NiHf₄Ge (I422), (100) surface, 12.9 Å thick film; optB86b-vdW; density of states within about 0.2 eV of the Fermi level: 1.128 states/eV per atom
Zn₂Au₂La (I4/mmm), neutral vacancy on the La sublattice, 25-atom host supercell; r2SCAN; mean outward shift of the defect site's first shell of neighbours: 0.020 Å; largest shift of a host atom: 0.066 Å
SnHfO₄, (001)-oriented slab, film thickness ~10 Å, plane indexed on the ordered lattice, Se replacing the outermost O atoms; HSEsol; electron affinity: 6.11 eV
Ru₂O₅ (C2/m), neutral vacancy on the Ru sublattice, 28-atom host supercell; PBEsol; density of states within about 0.4 eV of the Fermi level: 0.570 states/eV per atom